First-principles data

PBEsol gives IrAg7 (Fm-3m) (-1.5% biaxial strain in the (001) plane) a lowest optical phonon at the zone centre (negative if imaginary) of 75.87 cm⁻¹.

PBEsol gives AlGaAs₂O₈ (I4̄m2) an energy of formation of -1.59 eV/atom.

r2SCAN gives Sr₂Mn₃As₂O₂ (I4̄m2) (constrained to the Ba₂Mn₃As₂O₂ lattice) (remark: without LO-TO splitting) a top optical phonon of 416 cm-1.

PBEsol gives Hf₂GaSb₃ (P4̄m2) (constrained to the Hf₂SnSb₃ lattice) (remark: doubtful) a Drude plasma energy (along c) of 2.333 eV and a resistivity times mean free path, ρλ (along c) of 46.66 10⁻¹⁶ Ω m².